DFT results

r2SCAN+rVV10 run on clean InN(10-10) surface, reaction Be (adatom) + In (top layer) → Be (top layer) + In (adatom) (incorporation of an adatom), slab model with a 1.61 nm² lateral cell (remark: a carrier lies partly on the slab's underside) finished: mean length of the Be atom's bonds to the host (as an adatom) = 1.59 Å, mean length of the Be atom's bonds to the host (in the top layer) = 1.71 Å